| Crystal | Symmetry | Case | Theory | Remark | Result |
|---|---|---|---|---|---|
| B-Nb2O5 | - | sulfur-for-oxygen substitution, site 8f (2 × Nb, mean bond length 1.94 Å) | r2SCAN with HSE06 band edges | an unsure finite-size correction; the host's gap is unsure | (+6/+4) level relative to the valence band maximum 2.39 eV; (+6/+4) level's depth below the conduction band minimum 1.67 eV |
| Si | Fd-3m | interstitial Ni at the intrinsic stacking fault on (111), charge 0, relative to its lowest site in the bulk | PBEsol on rescaled r2SCAN geometries (VASP) | not checked against measurements | site energy at 1.6 Å from the fault center with 2 Si neighbors -0.361 eV |
| amorphous indium gallium zinc oxide with an atomic ratio of In:Ga:Zn = 3:1:2 | - | In atom (bonded to 5 O; 3.75 Å from the defect) at interstitial H (charge -1; as a hydroxyl; nearest metals Zn at 2.4 Å, Zn at 2.4 Å, Zn at 2.6 Å, In at 2.6 Å and In at 2.7 Å) | HSE06 on r2SCAN geometries | such values missed their lab check, which had only other elements; a learned potential made the glass; it may ionize in a larger cell; metals trap two of the electrons, and in HSE06 such forms are almost never as stable as charge +1 | ¹¹⁵In C_Q -333 MHz |
| glassy Ga2O3 | - | O atom (bonded to 3 Ga; 2.83 Å from the defect) at interstitial H (charge +1; as a hydroxyl; nearest metals Ga at 2.4 Å, Ga at 2.5 Å, Ga at 2.5 Å, Ga at 2.7 Å and Ga at 2.8 Å) | HSE06 on r2SCAN geometries | such values missed their lab check; a learned potential made the glass | C_Q(¹⁷O) 5.96 MHz |
| fluorinated silica glass (SiOF) at 7 at.% F (simulated as Si36F8O68) | - | one Xe atom, lowest-energy site in one cell, centered 3.61 Å from the nearest atom of the pristine glass, shortest contact Xe–F 3.64 Å | r2SCAN+rVV10 | not checked against measurements; the glass is a bond-switching model | solution energy (relative to the free gas, negative if bound) -0.37 eV; zero-point energy correction to the solution energy 0.00 eV |
| reaction Ru(EtCp)(dmpd)* → Ru(cyclo[C(CHCH3)CHCHCHCH])(dmpd)* + H* on Ru(0001) precovered with 1.3 (EtCp) per nm² | - | 1.59 nm² cell, dmpd: 2,4-dimethylpentadienyl | harmonic transition-state theory on rev-vdW-DF2 | this method missed its lab check on clean surfaces' barriers; any barrier to entering the layer is left out; may be too fast, as any rise to the separated fragments isn't counted | decadic logarithm of the reactive sticking coefficient at 300 °C in the absence of blocking by the layer 0.0 |
| O interstitial in amorphous InGaZnO4 (cooling rate 3 K/ps) | - | peroxo site, q = 0 geometry: d(O–Zn) = 2.05 Å, d(O–In) = 2.24 and 2.26 Å, d(O′–In) = 2.13 and 2.17 Å | HSE06 (relaxed in HSE06) | a learned potential made the glass; not checked against measurements, and a related check on crystals missed; the RPA puts such levels lower in energy; one site in one model; includes a lasting rearrangement of the glass | (0/-2) level's depth below the conduction band minimum 0.97 eV |
| α-cristobalite SiO2(101) with 4.9 Q3 silanols (single Si-OH) per nm² | - | reaction O-Si(nPr)(OMe)2* + H2O → O-Si(nPr)(OH)(OMe)* + MeOH (co-reactant's ligand exchange; following O-H* + Si(nPr)(OMe)3 → O-Si(nPr)(OMe)2* + MeOH; the grafted Si is bonded to one O of the surface), 1.63 nm² supercell | r2SCAN+rVV10 | - | ZPE contribution to the surface reaction barrier E_a, referenced to the adsorbed reactant -0.11 eV; ZPE correction to the transition state energy, referenced to the separated reactants 0.02 eV; zero-point energy correction to the adsorption energy before reaction 0.13 eV; ZPE(separated products) − ZPE(separated reactants) 0.04 eV |
| rock-salt MgO | - | iron-for-magnesium substitution, lowest-energy configuration for each charge state | HSE06 | not checked against measurements | trace of the relaxation volume tensor for q = -1, E_F at the VBM 5.0 Å3; charge-state -1 relaxation volume, Fermi level pinned to the conduction band edge -5.4 Å3 |
| the gas-phase abstraction Ta(CH3)3Cl2 + SiH3 → Ta(CH3)3Cl + SiH3Cl | - | - | PW6B95-D3(BJ)//ωB97X-D3(BJ) | the same calculation in ωB97M-V missed its lab check on activation energies; part of the path wasn't followed, so the barrier may be higher; strong spin-orbit coupling is left out | transition-state enthalpy at 298 K (relative to the separated reactants, doublet path) -23.2 kJ/mol |
| beta-Si3N4 | - | antimony-for-nitrogen substitution, 3-fold Si-coordinated N site, mean distance 1.74 Å, total magnetic moment 1 μB for q = -3 and 0 μB for q = -4 | r2SCAN | it has rearranged away from the named sites; one charge is never the lowest (negative U); an unsure charge correction; this method missed its lab check | (-3/-4) level relative to the valence band maximum 4.46 eV; (-3/-4) level's depth below the conduction band minimum 0.52 eV |
| Ir(acac)(CO)* → Ir(CO)* + acac* on Ir(211) | - | acac: acetylacetonate | harmonic transition-state theory on optB88-vdW//rev-vdW-DF2 | the same calculation in rev-vdW-DF2 missed its lab check on barriers; the barrier may be too low, as DFT didn't follow the whole path | log10 of the rate constant of the forward reaction in s⁻¹ at 200 °C 10.9; log10 of the rate constant of the forward reaction in s⁻¹ at 300 °C 11.5; log10 of the rate constant of the forward reaction in s⁻¹ at 400 °C 12.0; log10 of the backward rate constant in site⁻¹ s⁻¹ at 300 °C and unit coverages 7.4 |
| oxygen vacancy in amorphous indium–gallium oxide (In:Ga atomic ratio 1:2) | - | sample mean, E_F at the conduction-band edge, referenced to ½O2 | HSE06 | a learned potential made the glass; not checked against measurements | formation plus migration energy for long-range diffusion, from the lowest-energy site, charge state +2 3.87 eV |
| Te substitutional at the S site of freestanding single-layer 1T-HfS2 | - | - | r2SCAN+rVV10 | one charge is never the lowest in HSE06 (negative U); such values missed their lab check | (+2/+1) level relative to the valence band maximum -0.37 eV; (+2/+1) level's depth below the conduction band minimum 2.00 eV; (+2/+1) charge transition level relative to the vacuum level -7.08 eV |
| 4H-SiC | P63mc, hexagonal | silver-for-silicon substitution, Wyckoff 2b site, 4-fold coordinated by C, mean neighbour distance 1.89 Å | DD-RSH-CAM | - | d_NN(Ag–C) at q = -1 2.13 Å; silver displacement from the lattice site in the -1 charge state 0.04 Å; d_NN(Ag–C) at q = -2 2.15 Å; silver displacement from the lattice site in the -2 charge state 0.01 Å |
| reaction of [MoO2F3(OH)]²⁻ with HF in water to give [MoO2F4]²⁻ and H2O | - | - | r2SCAN-D4/SMD//B3LYP-D4 with no outer waters | not checked against measurements, and ωB97M-V/SMD's mean absolute error on binding constants is 8.1 log units | logarithmic equilibrium constant log K at 25 °C 8.4 |
| V_O defect in a stack of a-HfO2 sandwiched between TiN(111) electrodes, with added O at an areal density of 5.2 nm⁻² | - | 1.3 Å from the outermost atomic plane of the electrode at interface 1, coordinated by 1 Hf and 3 Ti, 8.6×10¹³ cm⁻² | HSE06 | one site in one model; the defect moves or rebonds away from this site; run without spin; not checked against measurements | E^f at E_F of the metal electrode, vs. O2 molecules 5.39 eV; O scavenging energy with the electrode interior taking up this site's O interstitially (negative = energy gain) 6.38 eV; ΔE(O at this site + existing V_N in electrode → O on the N site), negative if downhill 0.98 eV; energy change on moving this site's O atom to the closer interface (negative if energetically favorable) -0.15 eV |
| Zr | P63/mmc, hexagonal | titanium diffusion via vacancies, substitutional on the Zr site, paired with V_Zr | PBEsol on r2SCAN geometries | the same calculation in r2SCAN missed its lab check on differences between solutes | intrinsic diffusion activation energy (equilibrium vacancies) 2.98 eV; E_a for diffusion at constant c_v 0.80 eV |
| bare Cu(111) | - | inhibitor layer of 2,2,6,6-tetramethyl-3,5-heptanedione (enol) (bound by Hthd → C11H19O2* + ½ H2), 1.48 nm² cell | r2SCAN+rVV10 | this method missed its lab check on layers' densities and losses | saturation uptake per unit area, until sites run out or further molecules gain over 0.5 eV less than the first 1.3 molecules per nm² |
| ZrO2(-111) (monoclinic, hydroxylated, bridging OH at 4.5 nm⁻²) | - | Cl atom (bonded to Zr of the surface; accepting 2 H bonds from O) of reacted SiMe3Cl (split into C3H9Si (on O) and Cl (on Zr)), areal coverage of 0.75 per square nanometer | r2SCAN ΔSCF on r2SCAN+rVV10 geometries | not checked against measurements; other products may be lower | Cl 2p3/2 BE shift (ref. Si-bonded Cl in TMCS gas) -2.68 eV; initial-state part of the Cl 2p3/2 shift (relative to Cl bonded to Si in gaseous SiMe3Cl) -1.14 eV; final-state (screening) part of the Cl 2p3/2 shift (relative to Cl bonded to Si in gaseous SiMe3Cl) -1.54 eV |
| gas-phase reaction Rh(CH2CHCH2)3 → Rh(CH2CHCH2)2 + CH2CHCH2 | - | - | ωB97M-V//PBE0-D3(BJ) | not checked against measurements; unsure, as CCSD(T) disagrees | ΔH_rxn at 298 K 208.2 kJ mol⁻¹ |
| zinc-blende GaP | F-43m, cubic | silicon-for-gallium substitution | HSE06 | - | d_NN(Si–P) at q = 0 2.28 Å; silicon displacement from the lattice site in the 0 charge state 0.10 Å |
| gaseous MnO3 | - | name: manganese trioxide | ωB97M-V//ωB97X-D3(BJ) | the double hybrid and the other functionals disagree | IP_vert 12.32 eV |
| Ge(OH)3-OSiH3 + H2O (aqueous Ge–O cleavage, SiGe oxide cluster model) | - | 3 additional explicit water molecules, pure water, associative mechanism | ωB97M-V/C-PCM//B3LYP-D4 | this method missed its lab check; in ωB97M-V/SMD it lies below a neighboring minimum, so is no barrier from that side | relative Gibbs energy of TS2 (2 H transfers, 25 °C, separated reactants = 0) 51.7 kJ mol⁻¹; free energy of the H-transfer transition state TS3 relative to the isolated reactants at 25 °C 44.5 kJ mol⁻¹; ΔG‡ of TS4 (Ge–O bond scission) measured from the separated reactants at 25 °C 39.9 kJ mol⁻¹ |
| chlorine adatom at the silicon-terminated (112) face of tetragonal MoSi2 | - | - | detailed balance with unit sticking on rev-vdW-DF2 | this method missed its lab check on binding energies | log₁₀ of the desorption rate coefficient in s⁻¹ at 200 °C -25.7; log₁₀ of the desorption rate coefficient in s⁻¹ at 300 °C -18.8; log₁₀ of the desorption rate coefficient in s⁻¹ at 400 °C -13.9 |
| otherwise clean (10-10)-oriented GaN surface | - | reaction NH3(g) + CH3* → NH2* + CH4(g) (exchange with a surface group; the molecule's H atom bonds to the surface group's C atom, and the rest of the molecule stays on the surface) at a surface Al atom next to N, H adsorbed on a neighbouring N atom, 1.32 nm² slab cell | r2SCAN+rVV10 | - | ZPE contribution to the surface reaction barrier E_a, referenced to the adsorbed reactant -0.14 eV; ZPE correction to the transition state energy, referenced to the separated reactants 0.00 eV; zero-point energy correction to the adsorption energy before reaction 0.14 eV; ZPE(separated products) − ZPE(separated reactants) 0.05 eV |
| interstitial hydrogen in a stack of amorphous HfO2 sandwiched between Pt(111) electrodes | - | d = 1.9 Å from the electrode's outermost plane, interface 1, 9.9×10¹³ cm^-2 | HSE06 | one site in one model; run without spin; not checked against measurements | E^f at E_F of the metal electrode, vs. H2 molecules -1.00 eV |
| bcc Mo(110) / 4 atomic planes of bcc Ta(110) / CsCl-type NiAl(110) junction | - | bottom-to-top order, 6:6:4 commensurate interface supercell (surface cells per layer), max. strain 2.4%, layer-to-layer twist of close-packed rows 0°, then 16° | r2SCAN | an idealized interface; a layer is distorted or partly rebuilt | lower molybdenum net Bader charge per unit area -2.2 e/nm²; Bader charge transfer per unit area, Ta (positive when the Ta donates electrons) 4.2 e/nm²; net Bader charge per unit area on the top NiAl -2.0 e/nm² |
| amorphous indium gallium zinc oxide with an atomic ratio of In:Ga:Zn = 2:1:3 | - | O atom (bonded to 1 In, 1 Ga and 2 Zn; 3.35 Å from the defect) at an O vacancy (charge 0; the missing O was bonded to 1 In, 1 Ga and 2 Zn; nearest metals Zn at 1.7 Å, In at 1.7 Å, Ga at 2.0 Å, Zn at 2.4 Å and Zn at 3.5 Å) | LAK on r2SCAN geometries | such values missed their lab check; a learned potential made the glass; it may ionize in a larger cell; includes a lasting rearrangement of the glass | C_Q(¹⁷O) -2.57 MHz |
| an isolated pair of neutral K and Ta atoms | - | lowest electronic state found, spin-unrestricted | scalar-relativistic Hartree-Fock | unlike r2SCAN's | net unpaired electron count at an internuclear distance of 1 Å 4; net unpaired electron count at an internuclear distance of 1.1 Å 4; net unpaired electron count at an internuclear distance of 2 Å 6; net unpaired electron count at an internuclear distance of 2.2 Å 6 |
| P2 Pt5 | C2/c, monoclinic | r2SCAN-optimized geometry with lattice parameters b < c < a | r2SCAN | - | product of bulk resistivity and electron mean free path ρ_0λ (constant λ, conductivity averaged over directions) 17.7 ×10⁻¹⁶ Ω m² |
| hydroxylated monoclinic HfO2(-111) surface (2.3 terminal OH/nm², 2.3 bridging OH/nm²) | - | N atom (in C6H18HfN3O3; bonded to 2 C and Hf, and to Hf of the surface; one of 2 alike) of the adsorbed product of the step O-Hf(NMe2)3* + O3 → O-Hf(NMe2)2(NMeCH2-OOOH)* (earlier: Hf(NMe2)4 binds at O-H and loses NMe2 as HNMe2), areal coverage of 0.76 per square nanometer | HSE06 ΔSCF on r2SCAN+rVV10 geometries | not checked against measurements; the product may have lower forms | N 1s XPS chemical shift vs. N bonded to 2 C and one Hf in gaseous tetrakis(dimethylamido)hafnium 0.18 eV |